TiCu2Au (#216); rVV10; formation energy: -0.1 eV/atom